Simulation summary

Ca$_2$Pt$_2$Si (C2/c) / r²SCAN+rVV10 / total magnetic moment per atom: 0.0 μ_B/atom
PrNi2Sb2 (P4/nmm) / DFT (r2SCAN) / cell volume per atom: 20 A^3/atom
Cd3O2(SO4) (P-1) / DFT (r2SCAN) / heat of formation: -1.4 eV per atom
Ca$_2$Si$_2$AsP$_3$ (C2) / hybrid DFT (HSE06) / computed direct gap E$_g$^dir: 2.25 eV / computed E$_{gap}$ with SO coupling: 1.95 eV / mass per unit volume: 2.84 g/cc / formation energy ΔE$_{cp}$ relative to the most competing phases: 44 meV/atom
Hg$_4$BeSe$_5$ (I$\bar{4}$), start: HSE06 / GW (G₀W₀@HSE06) / computed bandgap: 0.8 eV
FeB-type YNi (Pnma) / DFT (r2SCAN) / mass per unit volume: 6.10 g/cc / formation energy ΔE$_{cp}$ relative to the most competing phases: -27 meV/atom / E$_{coh}$: 4.76 eV per atom / electronic density of states at the Fermi level N(E$_F$): 0.70 per eV per atom
2H-NbS2 (P63/mmc) / r²SCAN+rVV10 / interlayer slip barrier per unit area: 2.29 meV/Å^2 / barrier height for layer gliding (at the higher-barrier gap where there are two): 2.29 meV/Å^2
FeCo5Ge3 (P63/mcm) / DFT (r2SCAN) / mass per unit volume: 9.01 g/cc / formation energy ΔE$_{cp}$ relative to the most competing phases: 145 meV/atom / E$_{coh}$: 4.43 eV per atom / electronic density of states at the Fermi level N(E$_F$): 0.48 per eV per atom
Tm$_2$O$_2$Se (P$\bar{3}$m1) / DFT (r2SCAN) / mass per unit volume: 9.14 g/cc / formation energy ΔE$_{cp}$ relative to the most competing phases: -82 meV/atom
Ca$_2$CrO$_4$ (Pna2$_1$), u: Cr 0 / r²SCAN+U with 0 eV on Cr / OER overpotential: 1.16 V / free energy change from *OH to *O: 1.30 eV / OH adsorption free energy: -0.45 eV
La2SnS5 (Pbam) / r²SCAN+rVV10 / elongation of the equilibrium crystal shape: 1.11 / flatness of the crystal's equilibrium form: 1.271 / percentage area of the main crystallographic form in the equilibrium habit: 38 % / Wulff-shape surface energy Σγ_hkl A$_{hkl}$/ΣA_hkl: 0.77 J/m2 / E$_f$ of a 5 nm nanoparticle: -1.684 eV per atom / Wadell sphericity of the Wulff polyhedron: 0.92
KWN2 (I-42d) / r²SCAN+rVV10 / mass per unit volume: 5.79 g/cc / formation energy ΔE$_{cp}$ relative to the most competing phases: 90 meV/atom / E$_{coh}$: 5.28 eV per atom / electronic density of states at the Fermi level N(E$_F$): 0.45 per eV per atom